hafnon (hafnium orthosilicate), antisite silicon on the hafnium sublattice paired with a fluorine dopant on an oxygen site, charge 0, spin 1/2, about C1 symmetry, nucleus: F with 1 Si at 1.62 Å and 1 Hf at 2.43 Å, part of the defect, 2.78 Å from the atom with the most spin by hybrid DFT (HSE06) (remark: in a test radical the isotropic part was over 25% off the all-electron value) => ¹⁹F hyperfine A-tensor eigenvalue with the smallest absolute value 222 MHz, intermediate-magnitude principal value of the ¹⁹F hyperfine tensor 224 MHz, ¹⁹F principal hyperfine coupling constant (largest in magnitude) 284 MHz, core-polarisation correction to a_iso(¹⁹F) -7.83 MHz
beta-gallia, gallium-site vacancy paired with a fluorine dopant on an oxygen site, charge 0, spin 1, on the Ga site with 4 O at a mean 1.84 Å and the O site with 3 Ga at a mean 1.91 Å, about C1 symmetry, nucleus: F with 2 Ga at 1.95 to 1.97 Å, part of the defect, 7.39 Å from the atom with the most spin by hybrid DFT (HSE06) (remark: in a test radical the isotropic part was over 25% off the all-electron value) => ¹⁹F hyperfine A-tensor eigenvalue with the smallest absolute value -1.06 MHz, intermediate-magnitude principal value of the ¹⁹F hyperfine tensor -1.56 MHz, ¹⁹F principal hyperfine coupling constant (largest in magnitude) 2.36 MHz, core-polarisation correction to a_iso(¹⁹F) -0.39 MHz
wurtzite gallium(III) nitride in P63mc, #186, fluorine at an interstitial site paired with a cadmium dopant on a gallium site, charge -1, spin 1/2, about C1 symmetry, nucleus: F with 3 Ga at 1.99 to 2.17 Å, 1 N at 2.24 Å and 1 Cd at 2.37 Å, part of the defect, 2.24 Å from the atom with the most spin by hybrid DFT (HSE06) (remark: in a test radical the isotropic part was over 25% off the all-electron value) => ¹⁹F hyperfine A-tensor eigenvalue with the smallest absolute value 2.41 MHz, intermediate-magnitude principal value of the ¹⁹F hyperfine tensor 4.45 MHz, ¹⁹F principal hyperfine coupling constant (largest in magnitude) 289 MHz, core-polarisation correction to a_iso(¹⁹F) -62.6 MHz
rutile germanium oxide, nitrogen dopant on an oxygen site paired with a fluorine dopant on an oxygen site, charge +1, spin 1/2, about C2v symmetry, nucleus: F with 3 Ge at 2.01 to 2.07 Å, part of the defect, 2.46 Å from the atom with the most spin by hybrid DFT (HSE06) (remark: in a test radical the isotropic part was over 25% off the all-electron value) => ¹⁹F hyperfine A-tensor eigenvalue with the smallest absolute value -26.2 MHz, intermediate-magnitude principal value of the ¹⁹F hyperfine tensor -33.7 MHz, ¹⁹F principal hyperfine coupling constant (largest in magnitude) -38.8 MHz, core-polarisation correction to a_iso(¹⁹F) 2.50 MHz